Simulation summary

| Formula | Space group | System | Theory | Remark | Result |
|---|---|---|---|---|---|
| orthorhombic Rh₂Si | Pnma, no. 62 | single Rh self-diffusion hop by the vacancy mechanism, migration path of length 2.8 Å and fractional vector [-0.37, 0, 0.27], initial site Rh 4c with closest neighbor Si at 2.47 Å, final site Rh 4c with closest neighbor Si at 2.39 Å | PBEsol | not checked against measurements | energy barrier 1.57 eV; energy barrier of the reverse jump 1.54 eV |
| amorphous SiO₂ surface with a coverage of 4.1 OH/nm² | - | etch step (*O)2SiF2 + FNO(g) → (*O)SiF3 + *ONO (FNO breaking the Si-O back bond; once the site has reacted with 1 HF), cleavage of the 1.61 Å bond of the Si initially coordinated by F at 1.57 and 1.58 Å and O at 1.60 and 1.61 Å, cell area 1.45 nm² | transition-state theory on HSE06-D3(BJ)//r2SCAN+rVV10 with a ωB97M-V cluster correction | r2SCAN+rVV10 missed its lab check on barriers; a lower path may exist; one patch of a glass that a learned potential made; one site of one small amorphous model; the surface is metastable, as it has a lower form | log10 of the rate of crossing the barrier in s⁻¹ (from the gas at 1 Torr, per free site, 25 °C) -0.6; log10 of the rate of crossing the barrier in s⁻¹ (from the gas at 1 Torr, per free site, 250 °C) 0.2; log10 of the rate of crossing the barrier in s⁻¹ (from the gas at 1 Torr, per free site, 600 °C) 0.9; log10 of the rate constant of crossing the barrier in s⁻¹ (from the adsorbed state, 25 °C) 3.4; log10 of the rate constant of crossing the barrier in s⁻¹ (from the adsorbed state, 250 °C) 6.8; log10 of the rate constant of crossing the barrier in s⁻¹ (from the adsorbed state, 600 °C) 8.6 |
| clean Mo(110) | - | bis(cyclopentadienyl)dihydridomolybdenum adsorbed on a full inhibitor layer of (dimethylamino)trimethylsilane (bound by SiMe3(NMe2) → SiC5H14N* + ½ H2; 2.0 per nm²), A = 1.54 nm² per cell | rev-vdW-DF2//r2SCAN+rVV10 | not checked against measurements; it binds more strongly between the inhibitors | molecular adsorption energy (negative if bound) -0.57 eV |
| gaseous Ru(CO)4⁺ | - | cation of: tetracarbonylruthenium | ωB97M-V//ωB97X-D3(BJ) | - | ground-state spin multiplicity 2 |
| aqueous reaction H3PO4 + Sc(OH)2(OSc(OH)2(H2O))(H2O) → Sc(OH)2(OP(O)(OH)2)(H2O) + Sc(OH)3(H2O) | - | pure water as a continuum only, non-dissociated solutes at 1 mol/L | ωB97M-V/SMD//B3LYP-D4 | checked against only a few measurements | Gibbs energy of reaction at 25 °C -23.2 kJ/mol; electronic energy of reaction -17.9 kJ/mol |
| gas-phase dissociative ionization e⁻ + SnMe2(OMe) → SnMe2 + OCH3⁺ (rearranged) + 2 e⁻ | - | - | ωB97M-V//ωB97X-D3(BJ) | not checked against measurements | thermochemical threshold energy at 0 K 9.37 eV |
| monoclinic (P21/c) Hf0.5Zr0.5O2 with Al on 6.25% of the cation sites and compensating vacancies on 1.56% of the O sites | - | clamped to the polar phase's (111) plane at -1% biaxial strain, in its own lowest orientation, one quasi-random Hf15Zr15Al2O63 cell | PBEsol | not checked against measurements; the monoclinic phase is strongly distorted | mean static permittivity (at fixed strain) 25.3; static permittivity normal to the film (at fixed strain, with its long axis at about 55° to the film's normal, its twofold axis at about 55° to the film's normal and the normal within its acute angle) 24.9; mean optical permittivity 5.03; lowest principal static permittivity (at fixed strain) 17.4; middle principal static permittivity (at fixed strain) 25.2; highest principal static permittivity (at fixed strain) 33.2 |
| wurtzite GaN | P63mc | Ni on Ga's site, charge 0, spin 3/2, about C3v symmetry, nucleus: Ni with 4 N at 1.94 to 1.95 Å, part of the defect and with the most spin | DD-PBE0 on HSE06 geometries | transition-metal guests' couplings missed their lab check; the orbital term is left out, and may be large | axial ⁶¹Ni hyperfine coupling b (A∥ = a + 2b) 0.75 MHz |
| Si(CH₃)(OC(CH₃)(CHC(CH₃)(O)))/Ni(111) adsorption system | - | - | rev-vdW-DF2 | - | shortest bond from adsorbate Si to surface Ni 2.21 Å; shortest bond from adsorbate C to surface Ni 1.99 Å; shortest bond from adsorbate O to surface Ni 2.01 Å; C-Si bond length within the adsorbate 1.88 Å; Si-O bond length within the adsorbate 1.70 Å; longest O-C bond length within the adsorbate 1.39 Å |
| gaseous Re(O)Me | - | name: methyloxorhenium | PBE0-D3(BJ)//ωB97X-D3(BJ) | - | vertical ionization energy 8.25 eV |
| 4H-carborundum | - | interstitial W (Wᵢ) diffusion, path: the lowest for long-range travel within one plane, charge 0 | PBEsol | a rival form or path lies close; not checked against measurements | migration volume (positive if pressure raises the barrier) 5.8 Å³; slope of the migration barrier with tensile biaxial strain in the (001) plane 83 meV/%; slope of the migration barrier with tensile strain under uniaxial stress along [100] (minimum over orientations) -18 meV/%; slope of the migration barrier with tensile strain under uniaxial stress along [100] (maximum over orientations) 104 meV/% |
| CHCHC(O)CHCC* → CCHC(O)CHCC* + H* on Rh(211) | - | - | harmonic transition-state theory on optB88-vdW//rev-vdW-DF2 | the same calculation in rev-vdW-DF2 missed its lab check on barriers | log10 of the forward rate constant in s⁻¹ (200 °C) 7.1; log10 of the forward rate constant in s⁻¹ (300 °C) 8.1; log10 of the forward rate constant in s⁻¹ (400 °C) 8.8; log10 of the backward rate constant in s⁻¹ (300 °C, per site at unit coverages) 5.0 |
| clean (001)-oriented C54 TiSi₂ surface | - | Zr atom (bonded to 4 Cl, and to 2 Si and 2 Ti of the surface) of intact adsorbed ZrCl4, adsorbate coverage of 0.64 per nm² | RPBE ΔSCF on r2SCAN+rVV10 geometries | its lab check passed, but had no case like this; the thin slab distorts; the surface is metastable, as it has a lower form; partly dissociated, with a bond stretched by over 18%; its calibration, in a metal, may not carry over; less sure for a transition metal in a compound | core-level Zr 3d5/2 binding energy (from the Fermi level, calibrated to one measured line) 179.66 eV |
| c-boron nitride | - | Sb substituting for B, charge state +1, 1 unpaired electron, free-carrier scattering neglected, defect concentration 1 × 10²⁰ cm⁻³ | HSE06 (partly with r2SCAN force constants) + T-matrix and Boltzmann transport | the same calculation in r2SCAN missed its lab check on dopants that give free carriers; the defect's scattering is probably a little low; leaves out scattering by the defect's spin or reorientation; from a small supercell, whose images affect the defect strongly | mean phonon-defect scattering rate from the force-constant change alone (3 THz) 0.35 ns⁻¹; mean phonon-defect scattering rate from the force-constant change alone (4 THz) 1.2 ns⁻¹; mean phonon-defect scattering rate from the force-constant change alone (6 THz) 7.9 ns⁻¹; mean phonon-defect scattering rate from the force-constant change alone (8 THz) 38 ns⁻¹; mean phonon-defect scattering rate from the force-constant change alone (12 THz) 210 ns⁻¹; mean phonon-defect scattering rate from the force-constant change alone (16 THz) 150 ns⁻¹ |
| the reaction CH2C(C)C(CH3)CO* → CHC(C)C(CH3)CO* + H* on Ru(10-15) | - | - | rev-vdW-DF2 | the barrier may be far too high, as the path may not begin at the reactant's lowest pose | C-H distance in the transition state (breaking bond) 1.65 Å; magnitude of the transition state's imaginary frequency (rigid slab) 852 cm-1; net Bader charge on the adsorbate in the transition state -1.25 e; zero-point correction to the forward barrier -0.15 eV |
| a-InGaZnO₄ cooled at a rate of 3 × 10¹² K/s | - | O atom (bonded to 1 In, 1 Ga and 1 Zn; to 1 In, 1 Ga and 2 Zn without the defect; 2.85 Å from the defect) at an O vacancy holding one H (charge -1; as H on metal; the missing O was bonded to 1 In, 1 Ga and 2 Zn; nearest metals Ga at 1.2 Å, Ga at 1.7 Å, Ga at 2.8 Å, Zn at 3.0 Å and In at 3.3 Å) | LAK on r2SCAN geometries | such values missed their lab check; a learned potential made the glass; it may ionize in a larger cell; metals trap two of the electrons, and in HSE06 such forms are almost never as stable as charge +1 | quadrupole coupling C_Q of ¹⁷O 3.60 MHz |
| TiO₂:Mg (anatase, 1 Mg_Ti and 1 Mg_int in 8 formula units) | - | lowest-energy configuration found, relaxed to zero stress, space group P1, parent anatase axes with a ≤ b, single domain at 0 K and constant strain | r2SCAN+rVV10 with PBEsol's Born charges and ε∞ | this method missed its lab check; the cell is polar, so this may be a frozen ferroelectric's response | mean static permittivity 39.5; static permittivity along a 44.5; static permittivity along b 44.6; static permittivity along c 29.5 |
| free pair of neutral aluminum and yttrium atoms | - | state: lowest found, ratio: interaction energy / unscreened nuclear repulsion energy | scalar-relativistic r2SCAN | not checked against measurements | screening function (0.5 Å apart) 0.0714; screening function (0.6 Å apart) 0.0480; screening function (0.7 Å apart) 0.0337; screening function (0.8 Å apart) 0.0250; screening function (0.9 Å apart) 0.0191; screening function (1 Å apart) 0.0146 |
| OH-terminated amorphous Al₂O₃ (7.2 OH nm⁻²) | - | reaction SiH3Cl → SiH3* + Cl*, A = 1.11 nm² per cell | ωB97M-V//r2SCAN+rVV10 | not checked against measurements; a product has no bond to the surface, and might desorb; one patch of a glass that a learned potential made; the slab has a lower form | reaction energy (from the separated reactants to the adsorbed products, with the surface annealed) -1.05 eV |
| gaseous BBr3⁻ | - | doublet, anion of: boron tribromide | ωB97X-D3(BJ) | - | zero-point energy 0.133 eV |
| two paired substitutional Sc on Al sites at the 180° domain boundary on the (21-30) plane in wurtzite AlN | - | array of kinks spaced 2.5 cells apart on an IDB*, wall moves as the kinks move, defect of charge 0 with its members at (0.333, 0.667, 0) and (-0.667, 0.667, 0) of the non-polar parent cell, wall area 82 Å²/defect | HSE06 on r2SCAN+rVV10 geometries | not checked against measurements | highest overall climb for the wall to pass the defect (easier direction) 1.115 eV; highest overall climb for the wall to pass the defect (harder direction) 1.155 eV; barrier for the same area of wall without the defect 1.011 eV |
| gas-phase dissociative electron attachment e⁻ + IrMe(CO)4 → Ir(CO)4⁻ + CH3 | - | - | r2SCAN-D4//ωB97X-D3(BJ) | not checked against measurements | thermochemical threshold energy at 0 K -0.98 eV |
| InGaZnO₄ (space group R3m) doped with 3.1×10²¹ cm⁻³ Zr on 25% of the Zn sites | - | layered Ga/Zn ordering, periodically repeated neutral impurities, r2SCAN lattice of the pure host crystal, spin-orbit coupling not included | HSE06 on r2SCAN geometries | not checked against measurements | number of free electrons per dopant 2; theoretical band gap of the undoped host 2.996 eV |
| SiH₃(NiPr₂) adsorbate on a bare silicon (100) substrate, p(2×2) buckled-dimer surface | - | non-dissociative adsorption, θ = 0.85 nm⁻² | r2SCAN+rVV10 | at best metastable, as a reacted form is lower in r2SCAN+rVV10 | net Bader charge on the adsorbate -0.03 e; vacuum level shift on adsorption -1.10 eV |